{"compound": "Sn₂Ta₂Se₃S₅", "system": "2D form", "method": "DFT-PBEsol", "calculated E_g [eV]": 0.0}
{"compound": "ZrHf₂CN₂", "space_group": "Pm, monoclinic", "method": "DFT-PBEsol", "density of states within about 0.4 eV of the Fermi energy [states/eV per atom]": 0.269, "enthalpy of mixing ΔH_mix from the P2/m end members Hf₂ZrN₃ and Hf₂ZrC₃ [meV/atom]": -35.68}
{"compound": "CdZnO₂", "space_group": "P-4m2, tetragonal", "method": "DFT-r2SCAN", "remark": "doubtful: it includes the strain energy of another functional's geometry", "enthalpy of mixing ΔH_mix from the F-43m end members CdO and ZnO [meV/atom]": 23.55}
{"compound": "Cu3Al5", "space_group": "Pmm2", "system": "Ga substituting for Al (site 3 of 4), 5% Ga", "method": "DFT-PBE", "density of states within about 0.4 eV of the Fermi energy [states/eV per atom]": 0.328}
{"compound": "RuNiCoSi₆", "space_group": "Imm2, orthorhombic", "method": "DFT-PBE", "density of states within about 0.4 eV of the Fermi energy [states/eV per atom]": 0.361}
{"compound": "LaGdO2S", "space_group": "P3m1", "method": "DFT-PBE", "calculated largest gap near E_F [eV]": 2.418, "calculated HOMO-LUMO energy gap ΔE_HL [eV]": 2.418}
{"compound": "TiHfGeSi₃", "space_group": "C2, monoclinic", "system": "(100)-oriented surface, 4.3 Å film", "method": "DFT-PBEsol", "density of states within about 0.2 eV of the Fermi energy [states/eV per atom]": 0.627}
{"compound": "ZnMgI₄", "space_group": "P2/m, monoclinic", "method": "rev-vdW-DF2", "atomic volume [Å^3/atom]": 33}